Hf4TiN5 (I4/m) / vdW-DF3-opt2 / density of states within about 0.2 eV of the Fermi energy 0.371 states/eV per atom
palladium gallium oxide (PdGaO$_2$) (P6$_3$/mmc) / HSE06 (remark: doubtful: it includes the strain energy of another functional's geometry) / heat of formation -1.39 eV atom⁻¹